Computed values

1. BiSb$_3$S$_4$TeSe (Cm, No. 8): optPBE-vdW formation energy referenced to the Cm phases of BiSb$_3$S$_4$Te$_2$ and BiSb$_3$S$_4$Se$_2$ 1.165 meV per atom